First-principles data

1. Ba4SO3 (#221): PET-OMAD-S (machine-learned potential) (remark: doubtful: the cell and its end members may not have kept one structure) energy relative to the composition-weighted average of BaS and BaO in their Fm-3m forms 188.7 meV/atom